Task: estimate the r²SCAN result for an O atom (bonded to 3 In and 1 Ga; 3.88 Å from the defect) at an O vacancy (charge +2; the missing O was bonded to 3 In and 1 Ga; nearest metals Ga at 2.1 Å, In at 2.4 Å, In at 2.6 Å, Ga at 3.2 Å and In at 3.3 Å) in amorphous indium gallium oxide with an atomic In:Ga ratio of 2:1 (remark: not checked against measurements; a learned potential made the glass; without the cell's charged background, about 0.2 eV higher per unit of positive charge; with the core hole its sign may differ).
Answer: O 1s binding energy shift without final-state effects, relative to the O average in the defect-free film -0.20 eV and O 1s binding energy shift in the initial-state approximation, relative to the same atom without the defect -0.08 eV

Q: What does HSE06-D3(BJ)//r2SCAN+rVV10 give for the reaction O-H* + MoOCl4 → O-MoOCl3* + HCl at a full inhibitor layer of ethanol (bound by EtOH + OH* → C2H5O* + H2O; 3.4 per nm²), less one molecule per cell, on a-SiO₂ with a surface OH coverage of 4.1 per nm² (1.45 nm² surface unit cell) (remark: not checked against measurements; one patch of a glass that a learned potential made; the slab has a lower form)?
A: The energy of the adsorbed products relative to the separated reactants is -0.45 eV.